Compound & Symmetry & Method & Remark & Enthalpy of mixing ΔH_mix from the R3̄c end members CuBiO₃ and KBiO₃ [meV/atom] \\
\hline
potassium copper bismuth oxide KCuBi₂O₆ & R32, #155 & r2SCAN & doubtful: it includes the strain energy of another functional's geometry & 81.25 \\